First-principles data

* amorphous oxide with a metal composition of In:Ga:Zn = 1:1:4, metal atom (of those within 4 Å) whose 1s level changes most at an O vacancy (charge +2): r2SCAN ΔSCF (remark: not checked against measurements; a learned potential made the glass; without the cell's charged background, about 0.2 eV higher per unit of positive charge; some sites include a lasting rearrangement of the glass) core-level In 3d binding-energy shift (relative to its element's mean in the defect-free film, mean over 4 sites where that is In) 0.35 eV, core-level In 3d binding-energy shift (relative to its element's mean in the defect-free film, lowest of 4 sites where that is In) 0.23 eV, core-level In 3d binding-energy shift (relative to its element's mean in the defect-free film, highest of 4 sites where that is In) 0.47 eV, core-level Zn 2p binding-energy shift (relative to its element's mean in the defect-free film, mean over 11 sites where that is Zn) 0.70 eV, core-level Zn 2p binding-energy shift (relative to its element's mean in the defect-free film, lowest of 11 sites where that is Zn) -0.13 eV, core-level Zn 2p binding-energy shift (relative to its element's mean in the defect-free film, highest of 11 sites where that is Zn) 1.13 eV
* β-Si3N4 in P63/m, Si on N's site next to interstitial H, in its lowest form at each charge: DFT-r2SCAN (remark: not checked against measurements) lowest principal value of the elastic dipole (positive if it expands the crystal) (charge 0) 12.6 eV, middle principal value of the elastic dipole (positive if it expands the crystal) (charge 0) 28.0 eV, highest principal value of the elastic dipole (positive if it expands the crystal) (charge 0) 33.6 eV
* gas-phase dissociative ionization e⁻ + MoCl3(OEt) → MoCl3 + OEt⁺ (rearranged) + 2 e⁻: r2SCAN-D4//ωB97X-D3(BJ) (remark: not checked against measurements) thermochemical threshold energy at 0 K 9.79 eV
* SiO2 on Si(111), O atom (bonded to 2 Si at 1.61 to 1.65 Å with an angle of 152°; 4.2 Å from the defect's centre; 0.9 Å into the amorphous SiO2 from the interface) at interstitial H (charge -1; 0.6 Å into the amorphous SiO2 from the interface) in a stack: r2SCAN ΔSCF on HSE06 geometries (remark: atoms' shifts narrowly missed their lab check; one small model of the interface; a lower structure may be missing) core-level O 1s binding-energy shift (relative to the same atom without the defect) -0.37 eV
* aqueous conversion of [TaO(C2H4NO2)(OH)2(H2O)] (distorted octahedral, singlet, ligand bound by 1 amine N and 1 carboxyl O) to [Ta(C2H5NO2)(OH)5] (octahedral, singlet, ligand bound by 1 carboxyl O, protonated at amine N), balanced by liquid water; ligand, in any protonation state: glycinate: r2SCAN-D4/SMD//B3LYP-D4 with no outer waters (remark: not checked against measurements) standard Gibbs energy change at 25 °C 2.1 kJ/mol
* reaction Ni(acac)2(g) + 2 SiH3Cl(g) → NiSi2(s) + 2 CH3C(O)CHCCH2(g) + H2(g) + 2 HCl(g) + 2 H2O(g), acac: acetylacetonate: r2SCAN+rVV10//rev-vdW-DF2 (remark: this method missed its lab check, putting depositions too far uphill) electronic reaction energy 3.96 eV, reaction free energy with each gas at 1 bar (200 °C) 0.81 eV, reaction free energy with each gas at 1 bar (300 °C) 0.19 eV, reaction free energy with each gas at 1 bar (400 °C) -0.42 eV
* rutile TiO2 supercell of 8 formula units containing 1 oxygen vacancy and 2 N substituting for O, most stable configuration found, fully relaxed cell, orthorhombic Imm2: r2SCAN+rVV10 (remark: not checked against measurements) theoretical band gap 2.2 eV
* polar orthorhombic (Pca21) HfO2 with Nd on 6.25% of the cation sites and compensating vacancies on 1.56% of the O sites, (001) film at -2% biaxial strain, one quasi-random Hf30Nd2O63 cell, single domain, axis 1 the long one and 3 along the polarization as counted from fluorite: DFT (LDA) (remark: not checked against measurements) elastic constant C44 92 GPa, elastic constant C55 96 GPa, elastic constant C66 138 GPa
* bare monoclinic HfO2(-111), ordered monolayer of the carboxylic acid C3H6O2 (R-COOH → RCOO* + H*, R = ethyl, H* on a surface anion), 2.29 molecules per nm², 1 per cell: optB88-vdW on rev-vdW-DF2 geometries (remark: this kind of calculation missed its lab check; such changes were mostly too negative) change in work function on coating (the step in the vacuum level, with no band bending) -1.42 eV
* the reaction HCOOH* + O* → HCOO* + OH* on Ru(10-11): rev-vdW-DF2 (remark: this method missed its lab check) activation barrier from the separately adsorbed reactants 0.16 eV
* (OH + H)/Si(100)-(2×1) (one pair per dimer, all OH on one side of the row), surface Si atom (bonded to H and 2 Si, and to C of the adsorbate; 1.4 Å below the adsorbate-free surface's top heavy atom) beside reacted HCOOH (inserted into a surface Si-Si bond), coverage = 0.85/nm2: PBEsol ΔSCF on r2SCAN+rVV10 geometries (remark: other products may be lower) core-level Si 2p3/2 binding energy (from the vacuum level of the adsorbate-free surface, calibrated to one measured line) 104.09 eV, core-level Si 2p3/2 binding-energy shift (relative to the substrate's own line) 0.38 eV
* a-InZnO (In:Zn = 2:1), O atom (bonded to 4 In; 3.06 Å from the defect) at an O vacancy holding one H (charge +1; as H on metal; the missing O was bonded to 4 In; nearest metals In at 2.1 Å, In at 2.2 Å, In at 2.6 Å, In at 3.0 Å and In at 3.5 Å): HSE06 on r2SCAN geometries (remark: such values missed their lab check; a learned potential made the glass) quadrupole coupling C_Q of ¹⁷O -2.22 MHz
* one K atom on a free-standing 1H-MoS2 monolayer with an S tetravacancy, two adjacent sites vacant in both the top and bottom faces, adsorbed state, relaxed: r2SCAN+rVV10 Bader charge of K 0.89 e, Hirshfeld moment of K 0.00 μB, net spin moment 1 μB, shortest K-S distance 3.38 Å, shortest K-Mo distance 3.67 Å
* free pair of neutral zinc and mercury atoms, in the lowest electronic state located: scalar-relativistic r2SCAN highest occupied orbital energy (0.8 Å apart) -5.35 eV, highest occupied orbital energy (0.9 Å apart) -5.71 eV, highest occupied orbital energy (1 Å apart) -5.49 eV, highest occupied orbital energy (1.1 Å apart) -4.80 eV, highest occupied orbital energy (1.2 Å apart) -4.31 eV, highest occupied orbital energy (1.3 Å apart) -4.05 eV
* cyclo-CCH2CH2CHCHCH2CH2CH adsorbed on Rh(211): rev-vdW-DF2 (remark: this method missed its lab check) formation energy (against CH4(g) and H2(g)) 5.80 eV
* AlN(0001) with θ(NH2) = 0.75 and θ(NH3) = 0.25 per top-layer Al atom, HfCl4 adsorbed, 1.00 nm² slab cell, gas phase at 10 Pa: transition-state theory on r2SCAN+rVV10 (remark: not checked against measurements; the polar slab has an unscreened field) log10 of the equilibrium fractional coverage by the intact molecule, ignoring reactions (250 °C) -0.2
* α-quartz silicon(IV) oxide in P3_221, carbon-on-oxygen substitution, charge 0, spin 1, about C1 symmetry, nucleus: O with 2 Si at 1.60 to 1.61 Å, 2.77 Å from the atom with the most spin: DFT-HSE06 principal ¹⁷O hyperfine value (smallest in size) -3.41 MHz, principal ¹⁷O hyperfine value (middle in size) -3.99 MHz, principal ¹⁷O hyperfine value (largest in size) -8.60 MHz, core-polarization part of the isotropic ¹⁷O hyperfine coupling 1.27 MHz
* gaseous GeMe3(iPr), name: isopropyltrimethylgermane: ωB97M-V//ωB97X-D3(BJ) C 2p share of the orbital emptied by vertical ionization 61 %, Ge 4p share of the orbital emptied by vertical ionization 18 %, H 1s share of the orbital emptied by vertical ionization 18 %, root-mean-square radius of the orbital emptied by vertical ionization 2.0 Å
* fluorine interstitial (F_i) in a-In-Ga-Zn-O with In:Ga:Zn = 1:1:2, site where it relaxes to a fluoride ion in charge state -1, F coordinated to two In atoms at 2.14 and 2.17 Å, E_F at the CBM, relative to ½F2: HISS (remark: a learned potential made the glass; not checked against measurements; one site in one model) formation energy (charge -1) -4.13 eV
* SiHCl2(ads) → SiHCl(ads) + Cl(ads) on Si-terminated C54-phase TiSi2(111): harmonic transition-state theory on RPBE//rev-vdW-DF2 log10 of the forward rate constant in s⁻¹ (200 °C) 11.5, log10 of the forward rate constant in s⁻¹ (300 °C) 11.7, log10 of the forward rate constant in s⁻¹ (400 °C) 11.8, log10 of the backward rate constant in s⁻¹ (300 °C, per site at unit coverages) 10.7
* Si-face 4H-SiC(0001) with 1 ML of H in on-top sites, Si atom (in C3H9Si; bonded to 3 C, and to Si of the surface) of the adsorbed product of the step Si-H* + SiMe3(NMe2) → Si-SiMe3* + HNMe2, coverage = 1.02/nm2: PBEsol ΔSCF on r2SCAN+rVV10 geometries (remark: not checked against measurements; the product may have lower forms) core-level Si 2p3/2 binding-energy shift (relative to Si bonded to N and 3 C in gaseous SiMe3(NMe2)) -0.94 eV
* HF adsorbed on GaAs(100)-(2×2), ending in As-S pairs, coverage 0.78 per nm², intact: r2SCAN+rVV10 deformation energy of the surface 0.02 eV, deformation energy of the adsorbate 0.01 eV, interaction energy of the deformed adsorbate and surface -0.42 eV, nonlocal dispersion term of the adsorption energy -0.08 eV, zero-point energy change on adsorption 0.05 eV, highest harmonic wavenumber of the adsorbate 3570 cm-1
* B/P co-doped amorphous silica (3 B and 2 P per 14 Si, Si28B6P4O75 supercell), reaction B-O + NH3 → B-NH2 + H-O of one molecule with one B-O bond, at one 1.38 Å bond picked for a low transition state, with the attacked B bonded to 3 O, and the leaving O to 1 B and 1 P at an angle of 140° to the bond, in the product: r2SCAN+rVV10 (remark: the glass is a bond-switching model; other bonds change too) distance from the attacked B to the leaving O 3.04 Å, distance from the attacked B to the molecule's N 1.41 Å, distance from the molecule's N to the transferred H 3.49 Å, distance from the leaving O to the transferred H 0.98 Å
* hexagonal SrZnSi in P6_3/mmc, r2SCAN-relaxed structure: r2SCAN+SOC mean Fermi velocity 4.59 ×10⁵ m/s
* wurtzite AlN with Zn on 16.7% of the cation sites and Zr on 16.7% of the cation sites, stress-free, one quasi-random Al32Zn8Zr8N48 cell: r2SCAN+rVV10 mean Bader charge of Al 2.50 e, mean Bader charge of Zn 1.09 e, mean Bader charge of Zr 2.29 e, mean Bader charge of N -2.23 e
* [CrO2F3(OH)]2− in water, distorted octahedral coordination, spin singlet: ωB97M-V/SMD//B3LYP-D4 with no outer waters intrinsic atomic orbital charge on Cr 1.54 e, mean intrinsic atomic orbital charge per F ligand -0.72 e, intrinsic atomic orbital charge on the hydroxide ligand -0.46 e, mean intrinsic atomic orbital charge per oxo ligand -0.45 e, intrinsic atomic orbital charge on the most positive H 0.382 e
* gas-phase reaction HfPh(OMe)3 → Hf(OMe)3 + Ph: r2SCAN-D4//PBE0-D3(BJ) (remark: not checked against measurements) bond dissociation enthalpy at 298 K 334.5 kJ/mol
* first transition state in the aqueous cleavage of the Sn-O bond of Sn(OH)3-OZn(OH)(H2O)2 (a cluster model of an oxide of In, Ga, Zn or Sn, such as IGZO or ITO) by HCl, 3 further explicit waters, etchant at 1 mol/L, its parts already together, a path on which the metal first binds the new group; at this point: Sn-Cl forms: B3LYP-D4/C-PCM Sn-O distance (bond to the leaving group) 2.121 Å, magnitude of the imaginary frequency 66 cm-1, Sn-Cl distance (forming bond) 3.309 Å, angle between the forming bond and the bond to the leaving group 69 degrees
* gaseous Zr(MeCp)2(OMe), name: methoxobis(methylcyclopentadienyl)zirconium: binary-encounter-Bethe (BEB) theory on Hartree-Fock orbitals with an ωB97M-V threshold (remark: not checked against measurements; Hartree-Fock's electronic state may differ from DFT's) total electron-impact ionization cross section at 50 eV 34.0 Å², total electron-impact ionization cross section at 70 eV 36.0 Å², total electron-impact ionization cross section at 100 eV 35.0 Å², total electron-impact ionization cross section at 200 eV 27.8 Å², total electron-impact ionization cross section at 500 eV 16.3 Å², total electron-impact ionization cross section at 1000 eV 9.88 Å²
* CuAu-I ordered InGaAs2 in P-4m2, beryllium at an interstitial site, ordered phase of the alloy, lowest-energy point on the hopping path: DFT-HSE06 (remark: a rival form or path lies close; not checked against measurements) lowest principal value of the elastic dipole (positive if it expands the crystal) (charge +2, Fermi level at the valence band top) 1.5 eV, middle principal value of the elastic dipole (positive if it expands the crystal) (charge +2, Fermi level at the valence band top) 5.9 eV, highest principal value of the elastic dipole (positive if it expands the crystal) (charge +2, Fermi level at the valence band top) 5.9 eV
* amorphous oxide with a metal composition of In:Ga:Zn = 1:3:2, O atom (bonded to 3 Ga; 3.73 Å from the defect) at interstitial H (charge +1; as a hydroxyl; nearest metals Ga at 2.5 Å, In at 2.6 Å, Zn at 2.7 Å, Ga at 2.9 Å and Ga at 3.3 Å): LAK on r2SCAN geometries (remark: such values missed their lab check; a learned potential made the glass) quadrupole coupling C_Q of ¹⁷O 4.70 MHz
* amorphous oxide with a metal composition of In:Ga:Zn = 5:1:6, O atom (bonded to 1 In and 3 Zn; 2.97 Å from the defect) at an O vacancy (charge 0; the missing O was bonded to 1 In, 1 Ga and 2 Zn; nearest metals Ga at 1.5 Å, In at 2.0 Å, Zn at 2.1 Å, Zn at 2.8 Å and Zn at 2.9 Å): LAK on r2SCAN geometries (remark: such values missed their lab check; a learned potential made the glass) quadrupole coupling C_Q of ¹⁷O 3.32 MHz